We ran revTPSS on Cd2S3Se2Zn3 (11-20) (space group #160) (d_slab = 4.0 Å) and found that its calculated smallest direct gap is 2.685 eV.